DFT results

- polar orthorhombic (Pca21) HfO2 with Sc on 12.5% of the cation sites and compensating vacancies on 3.12% of the O sites, (001) film at 0% biaxial strain, one quasi-random Hf28Sc4O62 cell, uniform polarization reversal through the tetragonal structure: r2SCAN+rVV10 (remark: the tetragonal structure is distorted) transition-state cell volume normalised by the number of cation sites 33.05 Å3, calculated VBM–CBM gap (at the transition state) 4.64 eV
- wurtzite AlN in P63mc, vacancy of Al next to a vacancy of N, net spin 1 μB at charge +1 and 0 μB at charge 0, in a metastable form at charge 0: r²SCAN configuration-coordinate difference ΔQ between the q = +1 and q = 0 equilibrium geometries 1.05 amu^½ Å, largest atom displacement on changing charge state, +1/0 0.09 angstrom
- a-Ga-Zn-O (cation ratio Ga:Zn = 1:1), Zn atom (with a share of the trapped electrons; neighbours O at 1.96, 2.10 and 2.13 Å; nearest metal Ga at 2.59 Å; 1.66 Å from the defect) at an O vacancy (charge 0; the missing O was bonded to 2 Ga and 1 Zn; nearest metals Ga at 1.6 Å, Zn at 1.7 Å, Ga at 2.8 Å, Zn at 3.0 Å and Ga at 3.2 Å): r²SCAN (remark: a learned potential made the glass) gain ΔN_s in sphere-integrated s-state occupation, referenced to the same atom in the defect-free system 0.06
- baddeleyite (zirconium oxide), O-site Cl (Cl_O), on the O site with 3 Zr neighbours at a mean 2.09 Å, net spin 0 μB at charge +3 and 1 μB at charge +2, in a metastable form at charge +2: DD-r2SCAN + one-dimensional multiphonon theory with HSE06 coupling (remark: it has rearranged away from the named sites; the same atoms are lower as another defect; one charge is never the lowest (negative U); one vibration describes it poorly; from an extrapolated curve; such values missed their lab check badly, and real capture can be far faster) σ_n (direct multiphonon, 300 K, q = +3) 2.5e-15 cm²